crystal, system, method, remark, result
Si (Fd-3m) with Sn on 0.781% of the Si sites (3.9×10²⁰ cm⁻³), "periodic array of neutral dopants, at the undoped r2SCAN lattice, no spin-orbit coupling", LAK on r2SCAN geometries, not checked against measurements, "dopant scattering potential for electrons (rms matrix element times cell volume, between states 0.58 Å⁻¹ apart and 0.04 eV from the band edge) 10 eV Å³"
heavily doped β-Ga₂O₃ (C2/m) in which Zr occupies 1.67% of the Ga positions (N_Zr = 6.3×10²⁰ cm⁻³), "uncharged dopants in a regular array, each next to 6 oxygen atoms, r2SCAN lattice as before doping, SOC ignored", TASK on r2SCAN geometries, not checked against measurements, "dopant scattering potential for electrons (rms matrix element times cell volume, between states 0.56 Å⁻¹ apart and 0.92 eV from the band edge) 16 eV Å³"
3C-SiC (F-43m) with P on 3.12% of the C sites (1.5×10²¹ cm⁻³), "periodic array of neutral dopants, at the undoped r2SCAN lattice, no spin-orbit coupling", TASK on r2SCAN geometries, not checked against measurements, "dopant scattering potential for electrons (rms matrix element times cell volume, between states 1.44 Å⁻¹ apart and 0.00 eV from the band edge) 70 eV Å³"
Ge (Fd-3m) doped with 1.85 at.% substitutional Si (8.1×10²⁰ cm⁻³), "periodically doped with neutral impurities, r2SCAN cell parameters from before doping, excluding SOC, CB edge read at the L point", TASK on r2SCAN geometries, not checked against measurements, "dopant scattering potential for electrons (rms matrix element times cell volume, between states 0.64 Å⁻¹ apart and 0.25 eV from the band edge) 22 eV Å³"
SiGe (space group F-43m) doped with 3.7×10²⁰ cm⁻³ Sn occupying 1.56% of the Si sublattice, "ordered alloy supercell, periodic charge-neutral doping, pristine r2SCAN lattice constants, SOC not included", r2SCAN, not checked against measurements, "dopant scattering potential for electrons (rms matrix element times cell volume, between states 0.57 Å⁻¹ apart and 0.04 eV from the band edge) 22 eV Å³"
InAs (space group F-43m) doped with 5.6×10²⁰ cm⁻³ B occupying 3.12% of the In sublattice, "periodic dopant array, charge state q = 0, cell fixed to the undoped r2SCAN+rVV10 lattice, no SOC", LAK on r2SCAN geometries, not checked against measurements, "dopant scattering potential for electrons (rms matrix element times cell volume, between states 0.90 Å⁻¹ apart and 1.27 eV from the band edge) 260 eV Å³"
"ZnO:Ti (P6_3mc, N_Ti = 8.8×10²⁰ cm⁻³, substitutional on 2.08% of the Zn sublattice)", "regularly spaced neutral dopants, constrained to the pristine r2SCAN cell, no SO coupling", LAK on r2SCAN geometries, not checked against measurements, "dopant scattering potential for electrons (rms matrix element times cell volume, between states 0.60 Å⁻¹ apart and 1.05 eV from the band edge) 19 eV Å³"
β-Ga2O3 (C2/m) with Cl on 5.56% of the O sites (3.2×10²¹ cm⁻³), "periodic array of neutral dopants, site beside 3 Ga (1 of them tetrahedral), at the undoped r2SCAN lattice, no spin-orbit coupling", TASK on r2SCAN geometries, not checked against measurements, "dopant scattering potential for electrons (rms matrix element times cell volume, between states 0.87 Å⁻¹ apart and 1.74 eV from the band edge) 33 eV Å³"
"ZnO:Al (P6_3mc, N_Al = 5.9×10²⁰ cm⁻³, substitutional on 1.39% of the Zn sublattice)", "regularly spaced neutral dopants, constrained to the pristine r2SCAN cell, no SO coupling", r2SCAN, not checked against measurements, "dopant scattering potential for electrons (rms matrix element times cell volume, between states 0.40 Å⁻¹ apart and 0.54 eV from the band edge) 37 eV Å³"
P63mc ZnO containing 2.6×10²¹ cm⁻³ of La_Zn substitutional defects (6.25% of Zn sites), "regularly spaced neutral dopants, constrained to the pristine r2SCAN cell, no SO coupling", r2SCAN, not checked against measurements, "dopant scattering potential for electrons (rms matrix element times cell volume, between states 0.60 Å⁻¹ apart and 1.05 eV from the band edge) 53 eV Å³"
InP (space group F-43m) doped with 6.1×10²⁰ cm⁻³ Si occupying 3.12% of the In sublattice, "periodic dopant array, charge state q = 0, cell fixed to the undoped r2SCAN+rVV10 lattice, no SOC", HSE06 on r2SCAN geometries, not checked against measurements, "dopant scattering potential for electrons (rms matrix element times cell volume, between states 0.93 Å⁻¹ apart and 0.90 eV from the band edge) 210 eV Å³"
P42/mnm SnO₂ with [W_Sn] = 1.7×10²¹ cm⁻³ (6.25% of Sn sites), "regularly spaced neutral dopants, constrained to the pristine r2SCAN cell, no SO coupling", HSE06 on r2SCAN geometries, "not checked against measurements; dopant states pin the Fermi level, so the carrier count is an estimate", "dopant scattering potential for electrons (rms matrix element times cell volume, between states 0.82 Å⁻¹ apart and 1.90 eV from the band edge) 56 eV Å³"
3C-SiC (F-43m) with N on 6.25% of the C sites (3.0×10²¹ cm⁻³), "periodic array of neutral dopants, at the undoped r2SCAN lattice, no spin-orbit coupling", r2SCAN, not checked against measurements, "dopant scattering potential for electrons (rms matrix element times cell volume, between states 1.44 Å⁻¹ apart and 0.00 eV from the band edge) 34 eV Å³"
Ge (Fd-3m) with As on 3.12% of the Ge sites (1.4×10²¹ cm⁻³), "periodic array of neutral dopants, at the undoped r2SCAN lattice, no spin-orbit coupling, conduction band edge taken at L", HSE06 on r2SCAN geometries, not checked against measurements, "dopant scattering potential for electrons (rms matrix element times cell volume, between states 1.11 Å⁻¹ apart and 0.03 eV from the band edge) 64 eV Å³"
4H-SiC (P63mc) with Sb on 1.56% of the Si sites (7.6×10²⁰ cm⁻³), "periodic array of neutral dopants, site beside 4 C (hexagonal), at the undoped r2SCAN lattice, site symmetry 3m, no spin-orbit coupling", HSE06 on r2SCAN geometries, "not checked against measurements; another form is close in energy, and other methods may prefer it", "dopant scattering potential for electrons (rms matrix element times cell volume, between states 1.18 Å⁻¹ apart and 0.00 eV from the band edge) 3 eV Å³"
"Ga-site-doped InGaZnO₄ (R3m, Sn/(Sn + Ga) = 4 at.%, N_Sn = 4.9×10²⁰ cm⁻³)", "crystalline, Ga and Zn in distinct layers, ordered neutral dopants, lattice constants fixed at pristine r2SCAN values, SOC neglected", r2SCAN, not checked against measurements, "dopant scattering potential for electrons (rms matrix element times cell volume, between states 0.50 Å⁻¹ apart and 0.80 eV from the band edge) 170 eV Å³"